Computed values

Within LAK on r²SCAN geometries, a Zn atom (bonded to 4 O; 3.50 Å from the defect) at an O vacancy holding one H (charge -1; as H on metal; the missing O was bonded to 2 In and 1 Ga; nearest metals Ga at 2.0 Å, In at 2.6 Å, In at 2.9 Å, Ga at 2.9 Å and Zn at 3.3 Å) in amorphous InGaZnO4 of low density (5.53 g/cm³) (remark: such values missed their lab check; a learned potential made the glass; metals trap two of the electrons, and in HSE06 such forms are almost never as stable as charge +1; the sign means little, as η is near 1) is found to have a ⁶⁷Zn NMR quadrupolar coupling parameter C_Q of 14.8 MHz.